Within PBEsol, tetragonal Ba1 Ni1 P4 Pd1 [I-4m2, #119] (-1% uniaxial strain along [100]) is found to have an average volume per atom of 18.2 Å³/atom.

Within r2SCAN, orthorhombic Cd3 Mg2 S4 Se1 [Imm2, #44] is found to have an average volume per atom of 24.9 Å³/atom.

Within r2SCAN, cubic N4 Zr3 [Fd-3m, #227] is found to have a relative energy vs. the I-43d polymorph of -18.01 meV atom⁻¹.

Within PBEsol, rhombohedral Pb2 Sn1 Te4 Zn1 [R3m, #160] is found to have an average volume per atom of 30.0 Å³/atom.

Within BEEF-vdW, Nb2SSeTe2 [P3m1] is found to have an average volume per atom of 25.3 Å³/atom.

triclinic C5H6N2O5 [P-1, #2] (at 6 GPa) was studied in r²SCAN0, where its computed electronic band gap equals 4.33 eV.

Within PBEsol, orthorhombic Au5 Mg3 Pd1 Zn3 [Imm2, #44] (+0.5% uniaxial strain along [100]) is found to have an average volume per atom of 15.9 Å³/atom.

Within PBEsol, ScNaSnS4 [Imma] is found to have an average volume per atom of 23.1 Å³/atom.

L12 Fe3Pt (+1% biaxial strain in the (111) plane, other dimensions held) was studied in r2SCAN (remark: doubtful), where its strain energy per atom equals 2.424 meV atom⁻¹.

YSb2 [P4/nmm] was studied in PBEsol, where its ΔE_f equals -0.74 eV/atom.

orthorhombic Nb1 Ru2 Ta3 W2 [Pmm2, #25] was studied in r2SCAN, where its average volume per atom equals 16.3 Å³/atom.

Cs2CaCu2S4 [C2/m] was studied in HSE06 (remark: without LO-TO splitting), where its highest-frequency Γ mode without LO–TO splitting equals 283 cm⁻¹.

Within HSE06, Hf3TiBi2As2 [P-6m2] is found to have a computed electronic band gap of 0.00 eV.

V8Ta [I4/mmm] was studied in MACE-MPA-0 (machine-learned potential), where its lowest zone-center optical phonon frequency (negative if imaginary) equals 97.74 cm⁻¹.

tetragonal Fe1 La1 Ru1 Si2 [I-4m2, #119] was studied in r2SCAN, where its second-order elastic constant C33 equals 144.3 GPa, its second-order elastic constant C44 equals 77.80 GPa, its Poisson's ratio ν_H in the Hill approximation equals 0.237, its longitudinal acoustic velocity (polycrystalline average) equals 5.674 km/s, its shear sound speed (polycrystalline) equals 3.331 km/s and its Θ_D (elastic) equals 426.6 K.

Within rSCAN, Nb4W5Mo [P4/mmm] is found to have an electronic density of states near the Fermi level (within about 0.2 eV) of 0.492 states/eV per atom.